crystal & system & theory & remark & stable charge with the Fermi level at the VBM of Si0.75Ge0.25 [e] & stable charge with the Fermi level at the CBM of Si0.75Ge0.25 [e] \\
\hline
O-vacancy–F complex near the SiO$_{2}$/Si$_{0.75}$Ge$_{0.25}$(001) interface (Si$_{0.75}$Ge$_{0.25}$ strained to Si) & depth in a-SiO$_{2}$ = 5.6 Å, relative to interface 1 & HSE06 & one site in one model; shallow levels aren't counted & 1 & -1 \\
interstitial hydrogen near the interface of a HfO$_{2}$/SiO$_{2}$ stack on Si$_{0.75}$Ge$_{0.25}$(001) strained to the Si lattice & 3.7 Å into the Si0.75Ge0.25 from interface 1, the upper (001) face of Si0.75Ge0.25 against SiO2, bonded to 2 Si at charge +1, bonded to 1 Si at charge -1 & HSE06 & one site in one model; shallow levels aren't counted & 1 & -1 \\